Within r²SCAN+rVV10, La3SnSb (Cmmm) is found to have a 400–700 nm absorption cross section per volume of a sphere in water in the small-particle limit of 16 μm²/μm³ and a 700–1350 nm absorption cross section per volume of a sphere in water in the small-particle limit of 6.5 μm²/μm³. Hf2GaAl (P21/m) was studied in DFT-r2SCAN, where its 400–700 nm absorption cross section per volume of a sphere in water in the small-particle limit equals 15 μm²/μm³ and its 700–1350 nm absorption cross section per volume of a sphere in water in the small-particle limit equals 6.5 μm²/μm³. Sc2NiZnC (P4/mmm) was studied in DFT-r2SCAN, where its 400–700 nm absorption cross section per volume of a sphere in water in the small-particle limit equals 19 μm²/μm³ and its 700–1350 nm absorption cross section per volume of a sphere in water in the small-particle limit equals 9.8 μm²/μm³. rock-salt thulium monoarsenide (Fm-3m) was studied in DFT-r2SCAN, where its 400–700 nm absorption cross section per volume of a sphere in water in the small-particle limit equals 12 μm²/μm³ and its 700–1350 nm absorption cross section per volume of a sphere in water in the small-particle limit equals 3.4 μm²/μm³. Within DFT-r2SCAN, NbMoPt6 (Pmm2) is found to have a 400–700 nm absorption cross section per volume of a sphere in water in the small-particle limit of 7.2 μm²/μm³ and a 700–1350 nm absorption cross section per volume of a sphere in water in the small-particle limit of 3.0 μm²/μm³. Ti3Fe5 (P4/mmm) was studied in DFT-r2SCAN, where its 400–700 nm absorption cross section per volume of a sphere in water in the small-particle limit equals 11 μm²/μm³ and its 700–1350 nm absorption cross section per volume of a sphere in water in the small-particle limit equals 5.7 μm²/μm³. Zn2Ga7Al2 (C2/m) was studied in DFT-r2SCAN, where its 400–700 nm absorption cross section per volume of a sphere in water in the small-particle limit equals 3.8 μm²/μm³ and its 700–1350 nm absorption cross section per volume of a sphere in water in the small-particle limit equals 1.2 μm²/μm³. LaIn2 (Fd-3m) was studied in DFT-r2SCAN, where its 400–700 nm absorption cross section per volume of a sphere in water in the small-particle limit equals 12 μm²/μm³ and its 700–1350 nm absorption cross section per volume of a sphere in water in the small-particle limit equals 4.2 μm²/μm³.